Crystal & Case & Theory & Mean distance between bonded hafnium and oxygen atoms [angstrom] & Mean distance between bonded hafnium and nitrogen atoms [angstrom] & Shortest intermolecular C···H distance [angstrom] & Shortest intermolecular O···H distance [angstrom] & min. intermol. H-H dist. [angstrom] \\
\hline
solid Hf(C6H6NO)2(NMe2)2 (C6H6NO has SMILES Cc1cccc([O-])n1) & molecular crystal, space group P$\bar{1}$, Z = 2 in the primitive cell, hypothetical structure based on the Ti analogue & rev-vdW-DF2 & 2.131 & 2.202 & 2.54 & 2.42 & 2.26 \\